First-principles data

triclinic copper niobate (CuNb2O6) (P-1) was studied in HSE06 (remark: not the ground state; doubtful), where its hole mass (harmonic mean over directions) equals 1.193 m_e.

Within PBEsol, monoclinic ordered CuAl0.5Ga0.5I4 (C2) is found to have a hole mass (harmonic mean over directions) of 0.916 m_e, a shear modulus (Hill average) of 7.17 GPa, a Young's modulus (Hill average) of 17.08 GPa, a highest zone-centre vibration of the computed cell of 329.1 cm⁻¹, an energy of mixing from CuGaI4 and CuAlI4 in the I-4 structure of -0.016 meV/atom and a Poisson's ratio (Hill average) of 0.190.

Within r2SCAN+D3(BJ), cubic Cd6HfO8 (Fm-3m) is found to have a hole mass (harmonic mean over directions) of 0.850 m_e.

Within PBEsol, Ge5S2Se2Te (R3m) (remark: doubtful: it relaxed to a cell whose proportions differ from the given one's by over 8%) is found to have a hole mass (harmonic mean over directions) of 0.204 m_e.

Within r2SCAN+rVV10, triclinic BeInAlSe3S (P1) is found to have a hole mass (harmonic mean over directions) of 0.512 m_e and an energy of mixing from BeInAlSe4 and BeInAlS4 in the I-4 structure of 3.762 meV/atom.

Li2Lu2STe3 (C2) was studied in r2SCAN+D3(BJ)-ATM (remark: doubtful), where its hole mass (harmonic mean over directions) equals 1.766 m_e.

Within HISS, orthorhombic ZnVO3 (Cmcm) is found to have a hole mass (harmonic mean over directions) of 3.449 m_e and a largest spin moment on one atom of 0.786 μB.

Within PBEsol, orthorhombic CsAg2Br3 (Immm) is found to have a hole mass (harmonic mean over directions) of 0.717 m_e, a shear modulus (Hill average) of 7.64 GPa, a Young's modulus (Hill average) of 20.86 GPa, a Poisson's ratio (Hill average) of 0.366 and a longitudinal speed of sound in a polycrystal of 2.613 km/s.

Within MN15-L, monoclinic SrSnS2 (Cm) is found to have a hole mass (harmonic mean over directions) of 0.148 m_e.

Within PBEsol, cubic FrCdCl3 (Pm-3m) (remark: doubtful) is found to have a hole mass (harmonic mean over directions) of 0.579 m_e.

Within HSE03, FrFeF6 (R-3m) (remark: doubtful) is found to have a hole mass (harmonic mean over directions) of 6.725 m_e.

Within r2SCAN+D4, rhombohedral zinc silicon nitride (ZnSiN2) (R3m) is found to have a hole mass (harmonic mean over directions) of 0.690 m_e.

tetragonal ordered BaAl0.5Ga1.5Te4 (P-42m) was studied in PBEsol, where its hole mass (harmonic mean over directions) equals 0.278 m_e, its highest zone-centre vibration of the computed cell equals 320.8 cm⁻¹, its energy of mixing from BaAl2Te4 and BaGa2Te4 in the P4/nbm structure equals 0.161 meV/atom, its shear modulus (Hill average) equals 13.92 GPa, its Young's modulus (Hill average) equals 35.15 GPa and its Poisson's ratio (Hill average) equals 0.262.

rhombohedral ordered Mg0.2Zn0.8S0.6Te0.4 (R3m) was studied in AM05, where its hole mass (harmonic mean over directions) equals 0.344 m_e.

Within HISS, Ga2Sb2TeS3Se2 (P1) (remark: doubtful) is found to have a hole mass (harmonic mean over directions) of 0.787 m_e.

Within PBEsol, tetragonal B2CSe (I-42d) is found to have a hole mass (harmonic mean over directions) of 0.347 m_e, a shear modulus (Hill average) of 183.3 GPa, a Young's modulus (Hill average) of 421.1 GPa, an elastic constant C11 of 403.1 GPa and an elastic constant C12 of 73.70 GPa.

Within SOGGA, BSeF (P3m1) (remark: doubtful) is found to have a hole mass (harmonic mean over directions) of 0.330 m_e.

Within TASK, monoclinic Tl2PdHgCl6 (C2/m) is found to have a hole mass (harmonic mean over directions) of 2.563 m_e.

monoclinic ordered MgS0.25Te0.5Se0.25 (Pm) was studied in TM (remark: doubtful), where its hole mass (harmonic mean over directions) equals 0.473 m_e.

trigonal MgPbSnS3 (P3m1) was studied in r2SCAN, where its hole mass (harmonic mean over directions) equals 0.236 m_e.

Within PBEsol, Ba2SrMoO6 (Fm-3m) (remark: doubtful) is found to have a hole mass (harmonic mean over directions) of 1.897 m_e.

H5NI2 (Imm2) was studied in GLLB-SC (remark: doubtful), where its hole mass (harmonic mean over directions) equals 0.672 m_e.

monoclinic ordered Ac2Se1.5S0.5Te (Cm) was studied in PBEsol, where its hole mass (harmonic mean over directions) equals 0.410 m_e, its shear modulus (Hill average) equals 19.42 GPa, its Young's modulus (Hill average) equals 51.48 GPa, its highest zone-centre vibration of the computed cell equals 228.3 cm⁻¹, its energy of mixing from Ac2S2Te and Ac2Se2Te in the P-3m1 structure equals 5.911 meV/atom and its Poisson's ratio (Hill average) equals 0.326.

cubic ordered ZnTe0.25Se0.75 (P-43m) was studied in r2SCAN, where its hole mass (harmonic mean over directions) equals 0.259 m_e, its highest zone-centre vibration of the computed cell equals 199.9 cm⁻¹ and its energy of mixing from ZnTe and ZnSe in the F-43m structure equals 19.85 meV/atom.

Within HLE17, cubic ordered BaZr0.5Ti0.5S3 (Fm-3m) is found to have a hole mass (harmonic mean over directions) of 0.731 m_e.

CuAu-ordered Ga0.5Al0.5N (P-4m2) (at 16 GPa) was studied in LDA, where its hole mass (harmonic mean over directions) equals 0.582 m_e.

Within GLLB-SC, triclinic ordered Zn0.5Cd0.5Se0.25S0.75 (P1) is found to have a hole mass (harmonic mean over directions) of 0.471 m_e.

Within r2SCAN, rhombohedral KLi2P (R-3m) is found to have a hole mass (harmonic mean over directions) of 0.495 m_e.

tetragonal ordered In0.8Al0.2P (I-4m2) was studied in TASK, where its hole mass (harmonic mean over directions) equals 0.268 m_e.

Within MS-B86bl, tetragonal CaHfN2 (I-42d) is found to have a hole mass (harmonic mean over directions) of 1.296 m_e.

cubic Ba2CrSbO6 (Fm-3m) was studied in HSE06 (remark: doubtful), where its hole mass (harmonic mean over directions) equals 2.646 m_e.

Within AK13, InGa3AlP5 (R3m) is found to have a hole mass (harmonic mean over directions) of 0.424 m_e.